DFT results

According to PBEsol + transition-state theory with r²SCAN vibrations, cubic Al₂Sc (Fd3̄m) (0.2 atomic percent excess aluminum) (remark: the same calculation in r2SCAN missed its lab check on diffusion in compounds; a lower path may exist) has an activation energy for net-transport (not tracer) diffusion of Sc at 300 °C of 2.06 eV, a log10 of the mass-transport (non-tracer) diffusion coefficient of Sc in cm²/s at 100 °C of -31.6, a log10 of the mass-transport (non-tracer) diffusion coefficient of Sc in cm²/s at 300 °C of -21.9 and a log10 of the mass-transport (non-tracer) diffusion coefficient of Sc in cm²/s at 400 °C of -19.2.